## Zn₅Hg₃S₆Se₂ (No. 156), neutral v_{Hg} center (site 1 of 3), 48-atom supercell, referenced to the pure elements
PBEsol results
ΔEf: 1.5 eV

## Sn₃CuRh₄La₂ (No. 115), neutral v_{Rh} center (site 1 of 3), 30-atom supercell, referenced to the pure elements
PBEsol results
ΔEf: 1.2 eV

## Pt₉Sc₂Y (No. 123), neutral v_{Pt} center (site 4 of 4), 24-atom supercell, referenced to the pure elements
r²SCAN+D3(BJ)+SOC results
remark: doubtful: it includes the strain energy of another functional's geometry
ΔEf: 1.9 eV

## CrTa₈ (No. 139), neutral v_{Ta} center (8-fold site), 27-atom supercell, Ta-rich conditions
PET-OMAD-S (machine-learned potential) results
ΔEf: 2.8 eV

## SrLaTi2O6 (I-42m), neutral La-on-Sr antisite, 40-atom cell, from the pure elements
OFR2 results
remark: doubtful: it includes the strain energy of another functional's geometry
ΔEf: -0.3 eV

## BaMg4In8 (C2/m), neutral Mg interstitial, 26-atom cell, from the pure elements
r²SCAN+SOC results
remark: doubtful: it includes the strain energy of another functional's geometry
ΔEf: 0.9 eV

## AlZn₂Rh₄Ti (No. 123), neutral Al_{Rh} center, 32-atom supercell, referenced to the pure elements
PBEsol results
ΔEf: 1.5 eV

## Ti2TaC2N (P-3m1), neutral Ta vacancy, 24-atom cell, from the pure elements
LDA results
remark: doubtful: it includes the strain energy of another functional's geometry
ΔEf: 6.7 eV

## AuNi₃La₂As₄ (No. 115), neutral v_{As} center (site 3 of 3), 40-atom supercell, referenced to the pure elements
PBEsol results
ΔEf: 1.3 eV

## La3ScNi8 (Cm), neutral La vacancy (next to 4 La and 12 Ni), 36-atom cell, from the pure elements
HSE06 results
remark: doubtful: it includes the strain energy of another functional's geometry
ΔEf: -1.0 eV

## CuSrGe (No. 129), neutral Sr_{Cu} center, 24-atom supercell, referenced to the pure elements
HSE06 results
remark: doubtful: it includes the strain energy of another functional's geometry
ΔEf: 2.2 eV

## BaAl4Se7 (Pc), neutral Se interstitial, 24-atom cell, from the pure elements
LAK results
remark: doubtful: it includes the strain energy of another functional's geometry
ΔEf: 1.7 eV

## Ga₄P₃As (No. 160), neutral P_{As} center (site 1 of 2), 48-atom supercell, referenced to the pure elements
LDA results
remark: doubtful: it includes the strain energy of another functional's geometry
ΔEf: -0.2 eV

## La₂RbCsO₄ (No. 187), neutral v_{O} center (site 1 of 2), 32-atom supercell, referenced to the pure elements
MACE-MPA-0 (machine-learned potential) results
ΔEf: 6.0 eV

## Nb₃Ti₅C₂N₆ (No. 6), neutral v_{Nb} center (next to 1 C and 5 N), 32-atom supercell, referenced to the pure elements
r2SCAN results
ΔEf: 2.2 eV

## Pt6ZnSb (P4/mmm), neutral Pt vacancy (next to 8 Pt and 4 Zn), 32-atom cell, from the pure elements
r2SCAN results
ΔEf: 1.5 eV

## Y2InSn2 (P4/mbm), neutral Y-on-In antisite, 30-atom cell, from the pure elements
PBEsol results
remark: doubtful: a reported test of magnetic order or of stability may not show what is said of it
ΔEf: -1.2 eV

## MgSc2Hf (P4/mmm), neutral Hf-on-Mg antisite, 48-atom cell, from the pure elements
PBEsol results
ΔEf: 1.2 eV

## SnGeSe₂ (No. 14), neutral Oᵢ center, 32-atom supercell, referenced to the pure elements
BEEF-vdW results
remark: doubtful: it includes the strain energy of another functional's geometry
ΔEf: -0.7 eV

## MgCd2Zn4O7 (Cm), neutral O vacancy (site 4 of 7), 42-atom cell, from the pure elements
r2SCAN results
ΔEf: 4.2 eV

## Al₄Mg₈Ca (No. 12), neutral v_{Mg} center (12-fold site), 26-atom supercell, referenced to the pure elements
PBEsol results
ΔEf: 0.9 eV

## In₂PAs (No. 9), neutral v_{P} center (site 2 of 2), 32-atom supercell, referenced to the pure elements
r2SCAN results
ΔEf: 2.8 eV

## AuScBaSe₃ (No. 11), neutral Au_{Sc} center, 24-atom supercell, referenced to the pure elements
PBEsol results
ΔEf: 5.6 eV

## Sc4SbS3 (P63/mmc), neutral Sb-on-Sc antisite (next to 3 S and 3 Sb), 48-atom cell, from the pure elements
r2SCAN results
remark: doubtful
ΔEf: 3.4 eV